1. SnH<sub>2</sub>F<sub>4</sub> (#9): r²SCAN+rVV10 shifted to the HSE06 gap refractive index at 33° from [001] at a wavelength of 589 nm 1.58, index of refraction along b at a wavelength of 589 nm 1.59, n (λ = 589 nm, E at 21° to a) 1.65